DFT results

cubic Sb$_{4}$SiS$_{8}$ (space group F$\bar{4}$3m, No. 216) by r²SCAN => density 3.80 g/cm³, energy above competing phases 49 meV/atom, cohesive energy 3.32 eV/atom
monoclinic Co$_{2}$Mn$_{2}$GeSi (space group P2$_{1}$/m, No. 11) by r²SCAN => density 7.28 g/cm³, energy above competing phases 37 meV/atom, cohesive energy 4.42 eV/atom, states at Fermi level 0.15 per eV per atom
triclinic InFe$_{15}$GdSi$_{15}$O$_{48}$ (space group P1, No. 1) by r2SCAN+U => density 4.25 g/cm³, energy above competing phases 22 meV/atom
PbBiAlTiO6 (space group P4/m) by GGA-PBEsol => density 6.99 g/cm³, energy above competing phases 72 meV/atom
Na2ReN3 (space group Cmc21) by r²SCAN => density 4.76 g/cm³, energy above competing phases 26 meV/atom, cohesive energy 4.42 eV/atom
trigonal Mg$_{15}$Te$_{4}$Se$_{11}$ (space group P$\bar{3}$m1, No. 164) by r²SCAN => density 4.39 g/cm³, energy above competing phases 53 meV/atom, cohesive energy 3.39 eV/atom
LaSn (space group Cmcm) by r²SCAN => density 6.63 g/cm³, energy above competing phases -21 meV/atom, cohesive energy 4.52 eV/atom, states at Fermi level 0.72 per eV per atom
orthorhombic Sc$_{2}$BaSe$_{4}$ (space group Pnma, No. 62) by r²SCAN => density 4.96 g/cm³, energy above competing phases -37 meV/atom, cohesive energy 5.01 eV/atom
In2Se3 (space group Cm) by r2SCAN+rVV10 => density 5.94 g/cm³, energy above competing phases 7 meV/atom, cohesive energy 3.33 eV/atom; vs observed: In2Se3 (P63/mmc): density 5.67 g/cm³; In2Se3 (phase not stated): cohesive energy 3.05 eV per atom (heats of formation)
Be6BCl3F12 (space group R3m) by r²SCAN => density 2.13 g/cm³, energy above competing phases 16 meV/atom, cohesive energy 5.03 eV/atom
tetragonal MgBa$_{2}$O$_{2}$Cl$_{2}$ (space group I4/mmm, No. 139) by r²SCAN => density 4.67 g/cm³, cohesive energy 4.90 eV/atom
hexagonal Hf$_{3}$Sc$_{5}$ (space group P$\bar{6}$m2, No. 187) by GGA-PBEsol => density 7.03 g/cm³, energy above competing phases 22 meV/atom, states at Fermi level 1.52 per eV per atom